According to rSCAN, the (100) facet of ordered MgSe0.4Te0.6 in C2/m (18.3 Å thick layer) has an E_vac − E_VBM of 5.41 eV.